Computed values

Q: What does optB88-vdW//r2SCAN+rVV10 give for an inhibitor layer of butanal (bound by butanal → C4H7O* + ½ H2) on clean Mo(110) (cell footprint 1.54 nm²) (remark: r2SCAN+rVV10 missed its lab check on layers' densities and losses)?
A: The reaction energy per additional molecule on increasing the coverage from 0 to 0.7 nm⁻² is -2.13 eV, the reaction energy per additional molecule on increasing the coverage from 0.7 to 1.3 nm⁻² is -2.15 eV, the reaction energy per additional molecule on increasing the coverage from 1.3 to 2 nm⁻² is -2.14 eV, the reaction energy per additional molecule on increasing the coverage from 2 to 2.6 nm⁻² is -2.20 eV, the reaction energy per additional molecule on increasing the coverage from 2.6 to 3.9 nm⁻² is -1.38 eV and the reaction energy per additional molecule on increasing the coverage from 3.9 to 4.6 nm⁻² is -0.92 eV.

Task: estimate the r2SCAN+rVV10 on rev-vdW-DF2 geometries result for an ordered monolayer of the sulfonic acid C12H26O3S (R-SO3H → RSO3* + ½ H2, R = dodecyl) on clean Cu(100) (remark: not checked against measurements; a small difference, which magnifies errors).
Answer: incremental reaction energy per added molecule (3.94 → 4.51 nm⁻², negative if exothermic) -3.1 eV and incremental reaction energy per added molecule (4.51 → 5.26 nm⁻², negative if exothermic) -1.3 eV